Simulation summary

| compound | case | functional | remark | highest zone-center phonon frequency [cm⁻¹] |
|---|---|---|---|---|
| alpha-LiFeO2-type LiInO₂ | -2.4% (001) biaxial strain | PBE+D3 | without LO-TO splitting | 616 |